- hydroxylated hexagonal La2O3(0001), with 10.0 OH per nm², surface O atom (bonded to 5 La; 3.3 Å below the adsorbate-free surface's top heavy atom) beside the adsorbed product of the step O-Zr(NEtMe)3* + H2O → O-Zr(NEtMe)2(OH)* + HNEtMe (earlier: Zr(NEtMe)4 binds at O-H and loses NEtMe as HNEtMe), coverage 0.83 per nm²: PBEsol ΔSCF on r2SCAN+rVV10 geometries (remark: its lab check passed, but had no case like this; one of several forms of this termination; the surface is metastable, as it has a lower form; the product may have lower forms; a little less sure, as it converged slowly) O 1s BE (vs. E_vac of the adsorbate-free surface, one-point calibration to experiment) 531.90 eV
- reaction CH3NH* → CH3* + NH* on Al-terminated D0₂₃-ZrAl3(110): harmonic transition-state theory on optB88-vdW//rev-vdW-DF2 (remark: the same calculation in rev-vdW-DF2 missed its lab check on barriers) log10(k_f/s⁻¹) at 200 °C -6.8, log10(k_f/s⁻¹) at 300 °C -3.1, log10(k_f/s⁻¹) at 400 °C -0.6, base-10 logarithm of the per-site reverse rate constant in s⁻¹ at 300 °C and unit coverages -7.7
- hafnon (hafnium orthosilicate), substitutional cobalt impurity at the hafnium site, charge +1, spin 3, about C1 symmetry, nucleus: Hf with 8 O at 2.07 to 2.28 Å, 3.87 Å from the atom with the most spin: PBEsol on HSE06 geometries (remark: hardly checked against measurements for such a metal; a lower, rearranged state exists; the ground state is unsure; the isotropic part lacks core polarization) isotropic component of the ¹⁷⁷Hf hyperfine tensor -2.27 MHz, ¹⁷⁷Hf anisotropic hyperfine parameter b (A∥ = a + 2b) -0.09 MHz
- Ta(110) with one Ta atom 4.6 Å below the surface replaced by Pd: RPBE on rescaled rev-vdW-DF2 geometries (remark: the same calculation in rev-vdW-DF2 missed its lab check on pure metals) E_f(Pd_Ta) with respect to solid Pd and Ta -0.72 eV
- amorphous HfO2 on amorphous In3GaZn2O8, Ga atom (bonded to 3 O at 1.85 to 1.97 Å and 1 Zn at 2.48 Å; 1.4 Å from the defect's centre; 1.1 Å into the amorphous In3GaZn2O8 from the interface) at an O vacancy (charge 0; 0.5 Å into the amorphous In3GaZn2O8 from the interface) in a stack: PBEsol ΔSCF on HSE06 geometries (remark: atoms' shifts narrowly missed their lab check; one small model of the interface) ΔBE(Ga 2p) vs. the interior mean of defect-free amorphous In3GaZn2O8 -0.21 eV, initial-state (IS) core-level shift ΔE_IS of Ga 2p, with the mean binding energy inside the defect-free amorphous In3GaZn2O8 taken as zero 0.35 eV, Ga 2p final-state shift, referenced to the mean peak position in the interior of the pristine amorphous In3GaZn2O8 -0.56 eV
- clean AlAs(001)-c(4×4)β, reaction HCl(g) → Cl* + H* (dissociative adsorption) at the two atoms of one dimer (bare As and bare As), the dimer is the middle one of its block, 1.28 nm² cell: r2SCAN+rVV10 d_Cl–As (newly formed bond, final state) 2.54 Å, d_H–As (newly formed bond, final state) 1.51 Å
- heavily B-doped In2O3 (Ia-3) with 3.12% substitution on the In sublattice (9.5×10²⁰ cm⁻³), neutral impurity under periodic boundary conditions, site surrounded by 6 O, site-symmetry group 1, cell held at the undoped r2SCAN lattice, without spin-orbit coupling: HSE06 on r2SCAN geometries (remark: not checked against measurements; another form is close in energy, and other methods may prefer it) root-mean-square matrix element for electron scattering by dopants, multiplied by the cell volume, at wavevector transfer 0.62 Å⁻¹ and 1.21 eV from the band edge 77 eV Å³
- the aqueous cleavage of the Si-Si bond of SiH(SiH3)2-SiH3 (a cluster model of silicon) by F⁻, 6 further explicit waters, etchant at 1 mol/L, direct path with no adduct: ωB97M-V/SMD//B3LYP-D4 (remark: this method missed its lab check; no saddle was found, so a constrained structure stands in for it) electronic energy of the first transition state relative to the separated reactants (Si-F forms and Si-Si breaks) 59.2 kJ/mol
- hydroxylated anatase TiO2(001) at a terminal OH coverage of 4.7 nm⁻², Cl atom (bonded to Si, and to Ti of the surface) of intact adsorbed SiH2Cl2, coverage 0.78 × 10¹⁴ cm⁻²: r2SCAN ΔSCF on r2SCAN+rVV10 geometries (remark: its lab check passed, but had no case like this; the real surface's full reconstruction is left out; partly dissociated, with a bond stretched by over 18%) Cl 2p3/2 BE (vs. E_vac of the adsorbate-free surface, one-point calibration to experiment) 204.16 eV
- diamond(111), with one H on each top C atom, etch step (*C)2CH2 + H(g) → (*C)CH3 + *C• (H• breaking the C-C back bond; once the site has reacted with 1 H2), 0.88 nm² cell: r2SCAN+rVV10 r(C-H) at the TS, bond formed 1.56 Å, r‡(C-C), bond cleaved in the reaction 1.89 Å, lower bound on the imaginary frequency of the transition state 1258 cm⁻¹
- bare Rh(111), band of the symmetric Hf-Cl stretch of Cl bonded to Hf and Rh (one mode per cell) at the reacting site after the step HfCl4 → HfCl3* + Cl*, 1.0 nm² cell: GGA-PBEsol (remark: the product may have lower forms) bond length averaged over the stretching bonds 2.400 Å
- Ga_Ti defect at a head-to-tail 90° (101) domain wall in tetragonal PbTiO3, q = -1, defect site (0.5, 0.5, 0.5) in the nonpolar parent cell, 89 Å² of wall per defect: r2SCAN+rVV10 distance from Ga to its nearest bonded neighbour at the lowest-energy domain-wall site 1.89 Å, Bader atomic charge of Ga in the minimum-energy configuration at the domain wall 2.00 e, smallest Ga bond length, lower-energy domain 1.86 Å, Bader charge on Ga in the energetically favored domain 1.99 e